Crystal, Symmetry, Method, Remark, Result
ordered Cd0.75Zn0.25Pt, "I4/mmm, No. 139", PET-OMAD-S (machine-learned potential), -, "c44 67.39 GPa; Poisson's ratio from the Hill-averaged bulk and shear moduli 0.356; speed of sound (longitudinal, polycrystalline) 3.914 km s⁻¹; S-wave velocity of the polycrystalline material 1.851 km s⁻¹; Debye temperature ΘD from the average sound velocity 246.0 K"
ZrTiZn, I4mm, PET-OMat-S (machine-learned potential), -, "c44 76.79 GPa; Poisson's ratio from the Hill-averaged bulk and shear moduli 0.296; speed of sound (longitudinal, polycrystalline) 5.072 km s⁻¹; S-wave velocity of the polycrystalline material 2.730 km s⁻¹; Debye temperature ΘD from the average sound velocity 343.6 K"
K2AgF5, "P4/mmm, No. 123", PET-MAD-S 1.6 (machine-learned potential), -, "c44 0.56 GPa; largest normal-mode wavenumber at the simulation cell's Brillouin-zone center 548.6 1/cm; Poisson's ratio from the Hill-averaged bulk and shear moduli 0.414; speed of sound (longitudinal, polycrystalline) 3.013 km s⁻¹; S-wave velocity of the polycrystalline material 1.151 km s⁻¹; Debye temperature ΘD from the average sound velocity 148.8 K"
SrPtF, "R-3m, No. 166", PET-MAD-S 1.6 (machine-learned potential), -, "c44 27.92 GPa; Poisson's ratio from the Hill-averaged bulk and shear moduli 0.352; speed of sound (longitudinal, polycrystalline) 4.068 km s⁻¹; S-wave velocity of the polycrystalline material 1.943 km s⁻¹; Debye temperature ΘD from the average sound velocity 236.3 K"
CaCo2O6, "P-31m, No. 162", MACE-MPA-0 (machine-learned potential), doubtful: it relaxed to a cell whose proportions differ from the given one's by over 8%, "c44 34.74 GPa; Poisson's ratio from the Hill-averaged bulk and shear moduli 0.336; speed of sound (longitudinal, polycrystalline) 6.017 km s⁻¹; S-wave velocity of the polycrystalline material 2.989 km s⁻¹; Debye temperature ΘD from the average sound velocity 443.8 K"
Rb2MgCdAs2, "P-4m2, No. 115", PET-OMAD-S (machine-learned potential), -, "c44 11.67 GPa; Poisson's ratio from the Hill-averaged bulk and shear moduli 0.234; speed of sound (longitudinal, polycrystalline) 3.202 km s⁻¹; S-wave velocity of the polycrystalline material 1.887 km s⁻¹; Debye temperature ΘD from the average sound velocity 204.5 K"
Mo2RuAl, "P4mm, No. 99", PET-OMAD-S (machine-learned potential), -, "c44 62.59 GPa; Poisson's ratio from the Hill-averaged bulk and shear moduli 0.350; speed of sound (longitudinal, polycrystalline) 5.944 km s⁻¹; S-wave velocity of the polycrystalline material 2.854 km s⁻¹; Debye temperature ΘD from the average sound velocity 391.5 K"
In7P2As3Sb2, "R3m, No. 160", GGA-PBEsol, -, "c44 21.92 GPa; Poisson's ratio from the Hill-averaged bulk and shear moduli 0.302; theoretical Vickers hardness (Hv, empirical model) 3.672 GPa; speed of sound (longitudinal, polycrystalline) 3.970 km s⁻¹; S-wave velocity of the polycrystalline material 2.116 km s⁻¹; Debye temperature ΘD from the average sound velocity 228.7 K"